Compound & System & Functional & Remark & Initial-state In 1s binding energy relative to the average for indium in the defect-free film [eV] & In 1s binding energy shift without final-state effects, relative to the same atom in the absence of the defect [eV] \\
\hline
amorphous InGaZnO4 & In atom (bonded to 5 O; 2.89 Å from the defect) at interstitial H (charge +1; as a hydroxyl; nearest metals Zn at 2.5 Å, Ga at 2.5 Å, In at 2.6 Å, Zn at 2.6 Å and In at 2.9 Å) & r2SCAN & not checked against measurements; a learned potential made the glass; includes a lasting rearrangement of the glass; without the cell's charged background, about 0.2 eV higher per unit of positive charge; with the core hole its sign may differ & -0.08 & 0.19 \\
amorphous In-Zn oxide (In:Zn = 1:1) & In atom (neighbours O at 2.06, 2.10, 2.11, 2.14 and 2.17 Å; nearest metal Zn at 3.03 Å; 2.34 Å from the defect) at an O vacancy (charge +2; the missing O was bonded to 4 In; nearest metals In at 2.3 Å, In at 2.3 Å, In at 2.3 Å, In at 2.5 Å and In at 3.3 Å) & r2SCAN & not checked against measurements; a learned potential made the glass; the structure isn't a minimum in HSE06; includes a lasting rearrangement of the glass; without the cell's charged background, about 0.2 eV higher per unit of positive charge; with the core hole its sign may differ & -0.27 & 0.57 \\
amorphous ternary oxide containing indium and gallium in a mole ratio of 1 to 1 & In atom (bonded to 5 O; 3.75 Å from the defect) at an O vacancy holding one H (charge +1; as H on metal; the missing O was bonded to 2 In and 2 Ga; nearest metals In at 2.2 Å, Ga at 2.4 Å, Ga at 2.4 Å, In at 2.8 Å and Ga at 3.4 Å) & r2SCAN & not checked against measurements; a learned potential made the glass; without the cell's charged background, about 0.2 eV higher per unit of positive charge; with the core hole its sign may differ & -0.07 & -0.26 \\
amorphous In-Ga-Zn oxide (In:Ga:Zn = 1:2:1) & In atom (bonded to 6 O; 2.72 Å from the defect) at interstitial H (charge +1; as a hydroxyl; nearest metals Ga at 2.4 Å, Zn at 2.7 Å, In at 2.7 Å, Ga at 2.8 Å and In at 3.0 Å) & r2SCAN & not checked against measurements; a learned potential made the glass; without the cell's charged background, about 0.2 eV higher per unit of positive charge; with the core hole its sign may differ & 0.06 & 0.36 \\
a-InGaZnO (In:Ga:Zn = 2:2:1) & In atom (bonded to 6 O; to 5 O without the defect; 3.00 Å from the defect) at interstitial H (charge -1; as a hydroxyl; nearest metals In at 2.6 Å, Ga at 2.7 Å, In at 2.8 Å, In at 2.9 Å and In at 2.9 Å) & r2SCAN & not checked against measurements; a learned potential made the glass; the structure isn't a minimum in HSE06; metals trap two of the electrons, and in HSE06 such forms are almost never as stable as charge +1; includes a lasting rearrangement of the glass; without the cell's charged background, about 0.2 eV higher per unit of positive charge; with the core hole its sign may differ & 0.04 & 0.01 \\
amorphous In-Ga-Zn oxide (In:Ga:Zn = 3:1:1) & In atom (bonded to 4 O; 3.91 Å from the defect) at interstitial H (charge -1; as H on metal; nearest metals In at 1.8 Å, In at 2.2 Å, Ga at 2.9 Å, In at 3.0 Å and Zn at 3.7 Å) & r2SCAN & not checked against measurements; a learned potential made the glass; usually not the lowest form at this charge; includes a lasting rearrangement of the glass; without the cell's charged background, about 0.2 eV higher per unit of positive charge; with the core hole its sign may differ & 0.00 & 0.13 \\
a-InGaZnO (In:Ga:Zn = 2:1:1) & In atom (bonded to 5 O; 2.78 Å from the defect) at an O vacancy (charge +2; the missing O was bonded to 3 In and 1 Zn; nearest metals In at 2.1 Å, In at 2.4 Å, Zn at 2.5 Å, In at 2.8 Å and Zn at 3.1 Å) & r2SCAN & not checked against measurements; a learned potential made the glass; includes a lasting rearrangement of the glass; without the cell's charged background, about 0.2 eV higher per unit of positive charge; with the core hole its sign may differ & -0.07 & -0.14 \\
a-InGaZnO (In:Ga:Zn = 5:1:3) & In atom (bonded to 5 O; 3.42 Å from the defect) at an O vacancy (charge +2; the missing O was bonded to 3 In and 1 Ga; nearest metals In at 2.3 Å, In at 2.3 Å, Ga at 2.5 Å, In at 2.6 Å and In at 3.4 Å) & r2SCAN & not checked against measurements; a learned potential made the glass; without the cell's charged background, about 0.2 eV higher per unit of positive charge; with the core hole its sign may differ & 0.07 & 0.15 \\